Calculated properties

MACE-MPA-0 (machine-learned potential) predicts that Si2GeO6 (C2) has a SiO2–GeO2 mixing energy (P3221 endmembers as reference) of 8.072 meV atom⁻¹.